wolframite InTaO4 (P2/c) was studied in r2SCAN meta-GGA (remark: doubtful: it includes the strain energy of another functional's geometry), where its formation energy equals -2.66 eV/atom.

MoReS2Te2 (Imm2) was studied in rev-vdW-DF2 (remark: doubtful: it includes the strain energy of another functional's geometry), where its formation energy equals -0.55 eV/atom.